First-principles data

Q: What does HSE06 give for a Cu2Al2TeSe3(20-1) slab (space group C2) (Cu termination above Se, from the bulk band edges)?
A: The electron affinity (EA) is 3.6 eV.

Q: What does HSE06 give for the (001) surface of Y2Cu2O5 (space group Pna21) (ending in half a plane of O over Cu, from the bulk band edges)?
A: The electron affinity (EA) is 3.0 eV.

Q: What does HSE06 give for a BaNb2O6(001) slab (space group Pmma) (2 O termination above Nb2O2, from the bulk band edges)?
A: The electron affinity (EA) is 4.2 eV.

Task: estimate the HSE06 result for a Ba2SrAs4(010) slab (space group Fdd2) (BaAs termination above SrAs2, from the bulk band edges).
Answer: electron affinity (EA) 2.4 eV

Q: What does r²SCAN give for a Cs3TbF6(110) slab (space group Fm-3m) (2 F termination above Cs3TbF2, from the bulk band edges) (remark: 4f levels left out)?
A: The electron affinity (EA) is 0.8 eV.

Task: estimate the r²SCAN result for a Be2Ge2As3P(11-1) slab (space group C2) (P termination above BeGe, from the bulk band edges).
Answer: electron affinity (EA) 4.4 eV

Q: What does r2SCAN+U give for a CaCrP2O7(101) slab (space group P-1) (2 O termination above Cr, from the bulk band edges)?
A: The electron affinity (EA) is 2.8 eV.

Task: estimate the r²SCAN result for a Mg3CdO4(100) slab (space group Pmn21) (MgCdO2 termination above O, from the bulk band edges).
Answer: electron affinity (EA) 3.2 eV

Task: estimate the r²SCAN result for a Sr2MnZrS5(130) slab (space group Cmc21) (2 S termination above S, from the bulk band edges).
Answer: electron affinity (EA) 4.5 eV

Q: What does r²SCAN give for the (001) surface of Be2SnGeP4 (space group I-4) (ending in half a plane of BeSn over 2 P, from the bulk band edges)?
A: The electron affinity (EA) is 3.4 eV.

Task: estimate the r²SCAN result for an AgAs3O8(110) slab (space group C2/m) (a half-occupied layer of AgAs termination above 2 O, from the bulk band edges).
Answer: electron affinity (EA) 5.3 eV

Task: estimate the HSE06 result for a Nd4PdO7(3-10) slab (space group P-1) (O termination above Nd3O5 (out of Nd6Pd2O10), Nd and O, from the bulk band edges) (remark: 4f levels left out).
Answer: electron affinity (EA) 2.6 eV

Q: What does r2SCAN+rVV10 give for the (100) surface of HgZnTe2 (space group P-4m2) (ending in HgTe over ZnTe, from the bulk band edges)?
A: The electron affinity (EA) is 4.7 eV.

Task: estimate the r²SCAN result for a LaSc(PO4)2(0001) slab (space group P-3m1) (a half-occupied layer of LaO2 termination above P, from the bulk band edges).
Answer: electron affinity (EA) 0.9 eV

Q: What does HSE06 give for a Pb3O(OH)2I2(100) slab (space group C2/m) (I termination above Pb, from the bulk band edges)?
A: The electron affinity (EA) is 3.4 eV.

Task: estimate the HSE06 result for the (010) surface of C2H2AgClN2S2 (space group P212121) (ending in H over S, N and C, from the bulk band edges).
Answer: electron affinity (EA) 2.6 eV

Task: estimate the HSE06 result for the (010) surface of Na2H4Te2O7 (space group P-1) (ending in H over H, O, HO and H, from the bulk band edges).
Answer: electron affinity (EA) 0.8 eV

Q: What does HSE06 give for the (-111) surface of K2PdS8O26 (space group P-1) (ending in half a plane of O over O, from the bulk band edges)?
A: The electron affinity (EA) is 5.1 eV.

Task: estimate the HSE06 result for a Mg4MnTe4Se(110) slab (space group I-4) (a half-occupied layer of Te termination above Mn, from the bulk band edges).
Answer: electron affinity (EA) 3.1 eV

Q: What does r²SCAN give for a Ba5Er2Al2ZrO13(0001) slab (space group P63/mmc) (Al termination above 3 O, from the bulk band edges) (remark: 4f levels left out)?
A: The electron affinity (EA) is 1.9 eV.

Task: estimate the r²SCAN result for a SrCu(OH)4·H2O(10-1) slab (space group P2/c) (H termination above a half-occupied layer of O, H, H, SrO, H and 2 O, from the bulk band edges).
Answer: electron affinity (EA) 2.4 eV

Q: What does r²SCAN give for a beta-Si3N4(10-10) slab (Si termination above N, from the bulk band edges)?
A: The electron affinity (EA) is 1.4 eV.
As measured, Si3N4 (amorphous) has an electron affinity of 2 eV.

Q: What does HSE06 give for an orthorhombic LaTaO4(110) slab (O termination above La, from the bulk band edges)?
A: The electron affinity (EA) is 1.8 eV.

Q: What does HSE06 give for a Ba4In2Te2S5(101) slab (space group P4/mbm) (a half-occupied layer of S termination above S and BaInS, from the bulk band edges)?
A: The electron affinity (EA) is 2.7 eV.

Task: estimate the r²SCAN result for a Cu2BeSiS4(001) slab (space group I-42m) (a half-occupied layer of Cu termination above 2 S, from the bulk band edges).
Answer: electron affinity (EA) 2.6 eV

Q: What does r²SCAN give for a Th2N2Te(101) slab (space group I4/mmm) (Th termination above N, from the bulk band edges)?
A: The electron affinity (EA) is 1.0 eV.

Q: What does r2SCAN+rVV10 give for a C12H36AgBiI12N4(-111) slab (space group P-1) (H (out of C2NH) termination above a half-occupied layer of C2H6I2, H, H, HI, C2N (out of C2NH) and C, from the bulk band edges)?
A: The electron affinity (EA) is 2.9 eV.

Task: estimate the HSE06 result for a ZrS3(010) slab (space group Cmcm) (2 S termination above Zr, from the bulk band edges).
Answer: electron affinity (EA) 4.6 eV

Q: What does r2SCAN+rVV10 give for a BaSrMgAsP(010) slab (space group Cmc21) (Ba termination above P, from the bulk band edges)?
A: The electron affinity (EA) is 1.5 eV.

Q: What does r²SCAN give for a Ca2NiRuO6(20-1) slab (space group C2/m) (a half-occupied layer of O termination above a half-occupied layer of Ru, a half-occupied layer of O and Ca, from the bulk band edges)?
A: The electron affinity (EA) is 5.5 eV.

Task: estimate the r²SCAN result for a Cu2(PO4)F(001) slab (space group C2/c) (a half-occupied layer of Cu termination above OF, 2 O, Cu, O, P, P, O, Cu, 2 O, OF and 2 Cu, from the bulk band edges).
Answer: electron affinity (EA) 5.7 eV

Q: What does HSE06 give for a Ba2ReO5(101) slab (space group Pnma) (2 O termination above Ba, from the bulk band edges)?
A: The electron affinity (EA) is 1.6 eV.